Calculated properties

1. NaCaSb (P4/nmm), type: half-Heusler: the RPA on a second structure type (on r²SCAN's orbitals) RPA relative energy of the half-Heusler phase -6 meV atom⁻¹, abs(ΔE_RPA) relative to the half-Heusler phase 6 meV atom⁻¹
2. NiRhAs (P4/nmm): the RPA on a second structure type (on r²SCAN's orbitals) RPA relative energy of the half-Heusler phase 122 meV atom⁻¹
3. NaAgSe (P4/nmm), type: half-Heusler: the RPA on a second structure type (on r²SCAN's orbitals) RPA relative energy of the half-Heusler phase 61 meV atom⁻¹, abs(ΔE_RPA) relative to the half-Heusler phase 61 meV atom⁻¹